DFT results

| Crystal | System | Method | Remark | Result |
|---|---|---|---|---|
| a-InGaZnO₄ | O atom (bonded to 2 In and 2 Zn; 3.43 Å from the defect) at interstitial H (charge +1; as a hydroxyl; nearest metals Ga at 2.4 Å, In at 2.6 Å, Ga at 2.8 Å, Ga at 2.9 Å and Zn at 3.0 Å) | HSE06 on r2SCAN geometries | such values missed their lab check; a learned potential made the glass; includes a lasting rearrangement of the glass | quadrupole coupling C_Q of ¹⁷O 2.83 MHz |
| a-InGaZnO (In:Ga:Zn = 1:3:2) | O atom (bonded to 1 In, 1 Ga and 1 Zn at 1.82 to 2.17 Å), undefected host, quenched structure no. 1 | r²SCAN | such values missed their lab check; a learned potential made the glass | quadrupole coupling C_Q of ¹⁷O 5.34 MHz; field-gradient asymmetry η 0.25 |
| amorphous In-Ga-Zn oxide (In:Ga:Zn = 2:1:1) | O atom (bonded to 1 In, 1 Ga and 1 Zn; to 1 In, 2 Ga and 1 Zn without the defect; 2.56 Å from the defect) at an O vacancy (charge 0; the missing O was bonded to 1 In, 1 Ga and 1 Zn; nearest metals Zn at 1.5 Å, Ga at 1.7 Å, In at 2.1 Å, Ga at 2.9 Å and Zn at 3.5 Å) | HSE06 on r2SCAN geometries | such values missed their lab check; a learned potential made the glass | quadrupole coupling C_Q of ¹⁷O -3.93 MHz |
| a-InGaZnO (In:Ga:Zn = 3:1:2) | O atom (bonded to 2 In, 1 Ga and 1 Zn at 1.86 to 2.30 Å), undefected host, quenched structure no. 7 | r2SCAN with semicore states | such values missed their lab check; a learned potential made the glass | quadrupole coupling C_Q of ¹⁷O 2.80 MHz |
| amorphous In-Zn oxide (In:Zn = 1:3) | O atom (bonded to 4 Zn; 1.93 Å from the defect) at interstitial H (charge +1; as a hydroxyl; nearest metals Zn at 2.5 Å, Zn at 2.5 Å, Zn at 2.6 Å, Zn at 2.6 Å and Zn at 2.6 Å) | r²SCAN | such values missed their lab check; a learned potential made the glass; includes a lasting rearrangement of the glass | quadrupole coupling C_Q of ¹⁷O 2.79 MHz; field-gradient asymmetry η 0.10 |
| a-InGaZnO (In:Ga:Zn = 2:2:1) | O atom (bonded to 2 Ga and 1 Zn; 2.84 Å from the defect) at interstitial H (charge -1; as H on metal; nearest metals In at 1.9 Å, In at 2.0 Å, Ga at 2.6 Å, Ga at 3.1 Å and In at 3.1 Å) | r²SCAN | such values missed their lab check; a learned potential made the glass; usually not the lowest form at this charge | quadrupole coupling C_Q of ¹⁷O 5.21 MHz; field-gradient asymmetry η 0.71 |
| a-InGaZnO (In:Ga:Zn = 1:3:6) | O atom (neighbours Ga at 1.79 Å (which has 4 O), Zn at 1.89 Å (4 O), Zn at 1.92 Å (3 O); 2.54 Å from the defect) at interstitial H (charge -1; as H on metal; nearest metals Zn at 1.7 Å, Zn at 1.7 Å, Ga at 2.6 Å, Zn at 2.7 Å and Ga at 3.0 Å) | LAK on r2SCAN geometries | such values missed their lab check; a learned potential made the glass; usually not the lowest form at this charge | quadrupole coupling C_Q of ¹⁷O 3.39 MHz; field-gradient asymmetry η 0.77 |
| a-Ga₂O₃ | O atom (bonded to 3 Ga; 3.00 Å from the defect) at an O vacancy (charge +2; the missing O was bonded to 3 Ga; nearest metals Ga at 2.4 Å, Ga at 2.4 Å, Ga at 3.0 Å, Ga at 3.2 Å and Ga at 3.5 Å) | HSE06 on r2SCAN geometries | such values missed their lab check; a learned potential made the glass; includes a lasting rearrangement of the glass | quadrupole coupling C_Q of ¹⁷O 4.87 MHz |
| a-In₂O₃ | O atom (bonded to 3 In; 2.37 Å from the defect) at interstitial H (charge -1; as H on metal; nearest metals In at 1.8 Å, In at 2.0 Å, In at 2.5 Å, In at 3.3 Å and In at 3.7 Å) | LAK on r2SCAN geometries | such values missed their lab check; a learned potential made the glass; usually not the lowest form at this charge | quadrupole coupling C_Q of ¹⁷O 5.41 MHz |
| amorphous In-Ga-Zn oxide (In:Ga:Zn = 1:1:4) | O atom (neighbours Ga at 1.85 Å (which has 4 O), Zn at 1.96 Å (3 O), Zn at 1.99 Å (3 O), Zn at 1.99 Å (4 O); 2.73 Å from the defect) at an O vacancy holding one H (charge +1; as H on metal; the missing O was bonded to 1 Ga and 3 Zn; nearest metals Ga at 1.7 Å, Zn at 1.9 Å, Zn at 2.5 Å, Zn at 2.6 Å and Zn at 3.2 Å) | LAK on r2SCAN geometries | such values missed their lab check; a learned potential made the glass; includes a lasting rearrangement of the glass | quadrupole coupling C_Q of ¹⁷O -2.02 MHz; field-gradient asymmetry η 0.47 |
| non-crystalline Ga-Zn oxide of metal composition Ga:Zn = 2:1 | O atom (bonded to 3 Ga; 3.24 Å from the defect) at an O vacancy (charge 0; the missing O was bonded to 2 Ga and 1 Zn; nearest metals Ga at 1.5 Å, Ga at 1.7 Å, Zn at 2.2 Å, Ga at 3.2 Å and Ga at 3.3 Å) | HSE06 on r2SCAN geometries | such values missed their lab check; a learned potential made the glass | quadrupole coupling C_Q of ¹⁷O 5.73 MHz |
| non-crystalline In-Zn oxide of metal composition In:Zn = 1:5 | O atom (neighbours Zn at 1.89 Å (which has 3 O), Zn at 1.94 Å (3 O), Zn at 1.99 Å (4 O), In at 2.23 Å (6 O); 3.45 Å from the defect) at an O vacancy (charge +2; the missing O was bonded to 4 Zn; nearest metals Zn at 2.1 Å, Zn at 2.5 Å, Zn at 2.6 Å, Zn at 2.7 Å and Zn at 3.7 Å) | HSE06 on r2SCAN geometries | such values missed their lab check; a learned potential made the glass; includes a lasting rearrangement of the glass | quadrupole coupling C_Q of ¹⁷O 2.84 MHz; field-gradient asymmetry η 0.35 |